Simulation summary

SrZnSb2 [Pnma], holes by r2SCAN+SOC (remark: The undoped crystal's own electrons and holes change the coefficient by 10 μV/K or more up to 10²⁰ per cm³ at 300 K, up to 10²⁰ at 600 K and up to 10²¹ at 900 K, and the second set's often at heavier doping and lower temperature too. Those values, of which some even have their sign reversed, hang on the overlap, and on giving electrons and holes the same relaxation time. r2SCAN can close a real gap) => thermopower at 900 K for a doping level of 1e+20 cm⁻³ 5 μV/K
TiFe₄Si₃ [No. 123], CB electrons by HSE06+SOC => thermopower at 900 K for a doping level of 1e+18 cm⁻³ 17 μV/K, thermopower at 900 K for a doping level of 1e+19 cm⁻³ -661 μV/K, thermopower at 900 K for a doping level of 1e+20 cm⁻³ -490 μV/K, thermopower at 900 K for a doping level of 1e+21 cm⁻³ -294 μV/K
HfSiSe [No. 129], p-type carriers by HSE06+SOC => thermopower at 900 K for a doping level of 1e+18 cm⁻³ -2 μV/K, thermopower at 900 K for a doping level of 1e+19 cm⁻³ -2 μV/K
η-TiNi₃, CB electrons by r2SCAN+SOC (remark: The undoped crystal's own electrons and holes change the coefficient by 10 μV/K or more up to 10²¹ per cm³ at 300 K, up to 10²¹ at 600 K and up to 10²¹ at 900 K, and the second set's often at heavier doping and lower temperature too. Those values, of which some even have their sign reversed, hang on the overlap, and on giving electrons and holes the same relaxation time) => thermopower at 900 K for a doping level of 1e+18 cm⁻³ 9 μV/K, thermopower at 900 K for a doping level of 1e+19 cm⁻³ 9 μV/K, thermopower at 900 K for a doping level of 1e+20 cm⁻³ 8 μV/K
Sr₃SbN [No. 194], CB electrons by HSE06+SOC => thermopower at 900 K for a doping level of 1e+18 cm⁻³ -640 μV/K, thermopower at 900 K for a doping level of 1e+19 cm⁻³ -442 μV/K, thermopower at 900 K for a doping level of 1e+20 cm⁻³ -250 μV/K, thermopower at 900 K for a doping level of 1e+21 cm⁻³ -94 μV/K
Bi₂Ge₃Te₆ [No. 160], p-type carriers by HSE06+SOC => thermopower at 900 K for a doping level of 1e+18 cm⁻³ -22 μV/K, thermopower at 900 K for a doping level of 1e+19 cm⁻³ -20 μV/K, thermopower at 900 K for a doping level of 1e+20 cm⁻³ 1 μV/K
Sr2BiGaO6 [I4/m], holes by HSE06+SOC => thermopower at 900 K for a doping level of 1e+18 cm⁻³ 866 μV/K, thermopower at 900 K for a doping level of 1e+19 cm⁻³ 668 μV/K, thermopower at 900 K for a doping level of 1e+20 cm⁻³ 469 μV/K, thermopower at 900 K for a doping level of 1e+21 cm⁻³ 272 μV/K
alpha-ZnP₂ [No. 96], CB electrons by HSE06+SOC => thermopower at 900 K for a doping level of 1e+18 cm⁻³ -663 μV/K, thermopower at 900 K for a doping level of 1e+19 cm⁻³ -465 μV/K, thermopower at 900 K for a doping level of 1e+20 cm⁻³ -271 μV/K, thermopower at 900 K for a doping level of 1e+21 cm⁻³ -115 μV/K
C₁₂H₁₀Br₄Hg₂N₄ [No. 2], p-type carriers by HSE06+SOC => thermopower at 900 K for a doping level of 1e+18 cm⁻³ 784 μV/K, thermopower at 900 K for a doping level of 1e+19 cm⁻³ 585 μV/K, thermopower at 900 K for a doping level of 1e+20 cm⁻³ 387 μV/K, thermopower at 900 K for a doping level of 1e+21 cm⁻³ 190 μV/K
CaSn₄Te₅ [No. 71], CB electrons by r2SCAN+SOC (remark: The undoped crystal's own electrons and holes change the coefficient by 10 μV/K or more up to 10¹⁸ per cm³ at 600 K and up to 10¹⁹ at 900 K, and the second set's often at heavier doping and lower temperature too. Those values, of which some even have their sign reversed, hang on the gap, and on giving electrons and holes the same relaxation time. r2SCAN usually makes a gap too narrow. HSE06 gives these bands a gap of 0.40 eV) => thermopower at 900 K for a doping level of 1e+18 cm⁻³ 9 μV/K
Bi4Te5S [Cm], electrons by HSE06+SOC => thermopower at 900 K for a doping level of 1e+18 cm⁻³ -9 μV/K, thermopower at 900 K for a doping level of 1e+19 cm⁻³ -29 μV/K
YNb₃S₆ [No. 193], p-type carriers by r2SCAN+SOC (remark: The undoped crystal's own electrons and holes change the coefficient by 10 μV/K or more up to 10¹⁸ per cm³ at 600 K and up to 10¹⁹ at 900 K, and the second set's often at heavier doping and lower temperature too. Those values hang on the gap, and on giving electrons and holes the same relaxation time. r2SCAN usually makes a gap too narrow. HSE06 gives these bands a gap of 0.85 eV) => thermopower at 900 K for a doping level of 1e+18 cm⁻³ 28 μV/K
ZnS [No. 156], p-type carriers by HSE06+SOC => thermopower at 900 K for a doping level of 1e+18 cm⁻³ 720 μV/K, thermopower at 900 K for a doping level of 1e+19 cm⁻³ 522 μV/K, thermopower at 900 K for a doping level of 1e+20 cm⁻³ 327 μV/K, thermopower at 900 K for a doping level of 1e+21 cm⁻³ 150 μV/K
Sr(BrO3)2·H2O [C2/c], holes by HSE06+SOC (remark: The holes are so heavy that they may hop rather than move in bands, which the calculation assumes) => thermopower at 900 K for a doping level of 1e+18 cm⁻³ 852 μV/K, thermopower at 900 K for a doping level of 1e+19 cm⁻³ 654 μV/K, thermopower at 900 K for a doping level of 1e+20 cm⁻³ 455 μV/K, thermopower at 900 K for a doping level of 1e+21 cm⁻³ 257 μV/K
Hg₅Te₄S [No. 160], p-type carriers by r2SCAN+SOC (remark: The undoped crystal's own electrons and holes change the coefficient by 10 μV/K or more up to 10¹⁹ per cm³ at 300 K, up to 10²⁰ at 600 K and up to 10²⁰ at 900 K, and the second set's often at heavier doping and lower temperature too. Those values, of which some even have their sign reversed, hang on the gap, and on giving electrons and holes the same relaxation time. r2SCAN usually makes a gap too narrow) => thermopower at 900 K for a doping level of 1e+18 cm⁻³ -2 μV/K
HfP₂ [No. 62], p-type carriers by HSE06+SOC => thermopower at 900 K for a doping level of 1e+18 cm⁻³ 1 μV/K